Q: What does mBEEF give for HfNbO4 [#113]?
A: The heat of formation is -3.2 eV/atom.

Task: estimate the DFT (PBEsol) result for barium orthogermanate [#40].
Answer: heat of formation -2.5 eV/atom

Task: estimate the OFR2 result for ZrNbRu2Co2 [#44] (remark: doubtful: it includes the strain energy of another functional's geometry).
Answer: heat of formation -0.2 eV/atom

Q: What does HSE06 hybrid DFT give for Ag2CuSiSe4 [#121] (remark: doubtful: it includes the strain energy of another functional's geometry)?
A: The heat of formation is -0.3 eV/atom.

Task: estimate the r2SCAN meta-GGA result for Ni7AlGe2 [#139].
Answer: heat of formation -0.3 eV/atom

Task: estimate the PET-MAD-S 1.6 (machine-learned potential) result for C4H7BrAtNS2 [Cc].
Answer: heat of formation -0.2 eV/atom

Task: estimate the r2SCAN meta-GGA result for Pd3In4 [#166].
Answer: heat of formation -0.4 eV/atom

Task: estimate the r2SCAN meta-GGA result for ordered Ni3Al0.5Ga0.5Si2 [#191].
Answer: heat of formation -0.5 eV/atom